Simulation summary

Within DFT-r2SCAN, trigonal TiMoC2 (P3m1, trigonal) is found to have a volume of 11.8 Å³ per atom.